Calculated properties

[GFN1-xTB (tight binding)] epsilon-dititanium nitride (remark: without LO-TO splitting): top optical phonon = 359 cm⁻¹
[rVV10] SnAs2Te4 in R-3m (remark: without LO-TO splitting): top optical phonon = 172 cm⁻¹
[GGA-PBEsol] Nb2PdNiZn2In2 in P-4m2 (remark: without LO-TO splitting): top optical phonon = 229 cm⁻¹
[HISS] Ti5Al2 in C2/m (remark: without LO-TO splitting): top optical phonon = 338 cm⁻¹
[r²SCAN] In3AlPSb3 in Amm2 (remark: without LO-TO splitting): top optical phonon = 324 cm⁻¹
[GGA-PBEsol] La2AlSn in Amm2 (remark: without LO-TO splitting): top optical phonon = 257 cm⁻¹
[GGA-PBEsol] Si2SeS2 in Cc, in the unit cell of Ge2SeS2 (remark: without LO-TO splitting): top optical phonon = 550 cm⁻¹
[GGA-PBEsol] Ga3BN2P2 in P-4m2, in the unit cell of Al3BN2P2 (remark: without LO-TO splitting): top optical phonon = 735 cm⁻¹
[r²SCAN] RbAgF2 in R-3m (remark: without LO-TO splitting): top optical phonon = 475 cm⁻¹
[HSE06] Y2Ga2AlN5 in R3m (remark: without LO-TO splitting): top optical phonon = 774 cm⁻¹
[HSE06] In3AlSb2As2 in C2, at 1.5 GPa (remark: without LO-TO splitting): top optical phonon = 348 cm⁻¹
[r²SCAN] Sn7Se5Te2 in R-3m, shear strain of +6.75% between the [11-20] and [0001] directions (remark: without LO-TO splitting): top optical phonon = 161 cm⁻¹
[r²SCAN] Zr3Ga in P6_3/mmc (remark: without LO-TO splitting): top optical phonon = 230 cm⁻¹
[GGA-PBEsol] Cu2SnS2Se in Cmc21 (remark: without LO-TO splitting): top optical phonon = 341 cm⁻¹
[SevenNet-0 (machine-learned potential)] TiMn2O6 in P-31m (remark: not the ground state; without LO-TO splitting): top optical phonon = 665 cm⁻¹
[r²SCAN] BaB2ZrS3O3 in P1 (remark: without LO-TO splitting): top optical phonon = 1243 cm⁻¹
[r²SCAN] Ca3NBi in P6_3/mmc (remark: without LO-TO splitting): top optical phonon = 602 cm⁻¹
[GGA-PBEsol] Y4AsP2Se in P2/m, (001) in-plane biaxial strain of -0.75% (remark: without LO-TO splitting): top optical phonon = 310 cm⁻¹
[r²SCAN] MgHg2S3 in Cmc2_1 (remark: without LO-TO splitting): top optical phonon = 347 cm⁻¹
[HSE06] TaPd2 in Immm, (100) in-plane biaxial strain of -0.75% (remark: without LO-TO splitting): top optical phonon = 215 cm⁻¹
[HSE06] ScPtNiSn in F-43m (remark: without LO-TO splitting): top optical phonon = 231 cm⁻¹
[GGA-PBEsol] Rb2NaCaF6 in Fm-3m, at 3 GPa (remark: without LO-TO splitting): top optical phonon = 439 cm⁻¹
[r²SCAN] Au4Ag2ZnCd in I4/mmm (remark: without LO-TO splitting): top optical phonon = 157 cm⁻¹
[PET-MAD-S 1.6 (machine-learned potential)] Cd2HfO4 in C2/m, (001) in-plane biaxial strain of +2.25% (remark: without LO-TO splitting): top optical phonon = 683 cm⁻¹
[r²SCAN] In5As4Sb in I-4 (remark: without LO-TO splitting): top optical phonon = 220 cm⁻¹
[SevenNet-0 (machine-learned potential)] RuPd5 in P-62m (remark: without LO-TO splitting): top optical phonon = 184 cm⁻¹
[HSE06] HfV4W in F-43m, in the unit cell of TiV4W (remark: without LO-TO splitting): top optical phonon = 359 cm⁻¹
[GGA-PBEsol] Sr3SeTe2 in P-3m1 (remark: without LO-TO splitting): top optical phonon = 165 cm⁻¹
[r²SCAN] ordered Si0.5Sn0.5 in P6_3mc, (0001) in-plane biaxial strain of +2% (remark: without LO-TO splitting): top optical phonon = 347 cm⁻¹
[r²SCAN] BaCa8As6 in R-3 (remark: without LO-TO splitting): top optical phonon = 237 cm⁻¹
[HSE06] CaAlF6 in Fm-3m, -0.75% uniaxial deformation along [111] (remark: doubtful: the cells may be in different spin or electronic states, so their differences needn't come from the stated change; without LO-TO splitting): top optical phonon = 687 cm⁻¹
[r²SCAN] FeRh4Ge3 in P4/mmm, on the lattice of FeCo4Ge3 (remark: without LO-TO splitting): top optical phonon = 289 cm⁻¹